First-principles data

Q: What does PBE+D3 give for AgCl5Na4 in Immm, orthorhombic?
A: The calculated band gap Eg is 2.7 eV.

Q: What does PBEsol give for Au2BiGaSn2 in P-4m2, tetragonal (remark: doubtful)?
A: The electronic density of states near the Fermi level (within about 0.4 eV) is 0.508 states/eV per atom.

Q: What does r²SCAN give for rutile O2V?
A: The electronic density of states near the Fermi level (within about 0.2 eV) is 0.460 states/eV per atom, the spin polarization P close to the Fermi level is 100 % and the largest on-site spin moment is 0.902 μB.

Q: What does CHGNet 0.3.0+D3(BJ) (machine-learned potential) give for a 2D sheet of S3SeW2 in C2/m, monoclinic (2-layer slab)?
A: The cleavage energy Ecl is 0.5 J m-2.

When Y2O3 (C-type, Ia-3) is measured, the formation enthalpy is -1905 kJ/mol, or -3.949 eV/atom.
Q: What does LDA give for Y2O3 in Pbcn (remark: doubtful: it includes the strain energy of another functional's geometry)?
A: The heat of formation is -3.9 eV/atom.

Q: What does rVV10 give for Td-Te2W?
A: The electronic density of states near the Fermi level (within about 0.4 eV) is 0.295 states/eV per atom.

Q: What does PBE+D3(BJ) give for Sb4SeS3Te2 in Pm?
A: The avg. distance from Se to its 3 NNs is 2.820 Å and the avg. distance from S to its 3 NNs is 2.803 Å.

Task: estimate the PBE result for the Sb_Sn defect in Mg2N4SiSn in I-4, tetragonal (substitution level 1/4).
Answer: ΔE_sub 1.9 eV